First-principles data

Formula, Symmetry, Method, Result
Fr₂RbScBr₆, Fm3̄m, r²SCAN+rVV10, 4p orbital population per Rb atom (occupied states) 6.0; band center ε_4p − E_VBM of occupied Rb states -8.93 eV; 3d orbital population per Sc atom (occupied states) 1.5; 4p orbital population per Br atom (occupied states) 5.6; band center ε_4p − E_VBM of occupied Br states -1.07 eV
CaRh2Ga, P63/mmc, r²SCAN, V/N 17.4 Å3/atom